{"compound": "solute Fe in host Al (T = 550 °C)", "method": "LDA", "exchange barrier [eV]": 1.67, "ν0 [THz]": 3.19, "Q (impurity diffusion) [eV]": 2.45, "log₁₀ solute diffusivity (cm²/s)": -16.83}
{"compound": "Sc3Co2In4", "space_group": "P-6, no. 174", "system": "(10-10) facet", "method": "RPBE", "E_ads(H) from RPBE [eV]": -0.48, "RPBE-calculated adsorption energy E_ads for CH3 [eV]": 0.37, "E_ads(H) − E_ads(CH3) (RPBE) [eV]": -0.86}
{"compound": "cubic perovskite cesium magnesium fluoride", "method": "DFT (r2SCAN)", "net magnetic moment μ [μB per atom]": 0.00}
{"compound": "NbOCl2F", "space_group": "Cmc21", "method": "G0W0@r²SCAN", "one-shot GW band gap [eV]": 3.75}
{"compound": "SiC: 4H-SiC with 1 Al and 3 C added, and 3 Si removed, structure 59e288", "method": "PBEsol", "energy relative to the initial configuration [eV]": -12.72}
{"compound": "CdI", "space_group": "C2/m, no. 12", "system": "(001) facet", "method": "r²SCAN+D4", "surface formation energy [J/m2]": 0.09}
{"compound": "Hg-doped GaN", "method": "HSE06 with charge correction, and PBE+U band edges corrected to HSE06", "energy level above the valence-band maximum (VBM) [eV]": 0.9975}
{"compound": "AcAl2", "space_group": "P6/mmm, no. 191", "method": "DFT (r2SCAN)", "ΔHf [eV per atom]": -0.47}
{"compound": "Lu6WO12", "space_group": "R-3, no. 148", "method": "DFT (r2SCAN)", "V/N [Å3/atom]": 12.8}
{"compound": "Nb3V2GeSi2", "space_group": "Cmcm, no. 63", "method": "DFT (r2SCAN)", "ΔHf [eV per atom]": -0.64}
{"compound": "lithium monoboride (LiB)", "space_group": "P63/mmc, no. 194", "method": "DFT-PBE", "density ρ [g/cm^3]": 1.37, "energy above the lowest-energy combination of other phases [meV/atom]": -11, "energy of cohesion [eV per atom]": 4.10, "N(EF) [per eV per atom]": 0.18}
{"compound": "Y3Rh2Cu2Zn4", "space_group": "Immm, no. 71", "method": "DFT (r2SCAN)", "V/N [Å3/atom]": 18.0}